DFT results

1. monoclinic HfO2 (space group P21/c), Al on Hf's site next to Lu on Hf's site, charge -1, spin 1/2, about C1 symmetry, nucleus: Lu with 7 O at 2.13 to 2.57 Å, part of the defect, 2.57 Å from the atom with the most spin: PBEsol on HSE06 geometries (remark: this charge is never the stable one; the isotropic part lacks core polarization) isotropic ¹⁷⁵Lu hyperfine coupling a 38.4 MHz, axial ¹⁷⁵Lu hyperfine coupling b (A∥ = a + 2b) 10.8 MHz